First-principles data

When a surface Ir atom (bonded to H and 9 Ir; 0.1 Å above the adsorbate-free surface's top heavy atom) beside intact adsorbed SiH(NMe2)3 on pristine Ir(111) (coverage 0.98 per nm²) is calculated with r2SCAN+rVV10 (remark: at best metastable, as a reacted form is lower), the length of the Ir–H bond is 1.69 angstrom, the shortest Ir–Ir bond is 2.73 angstrom and the longest Ir-Ir bond distance is 2.74 angstrom.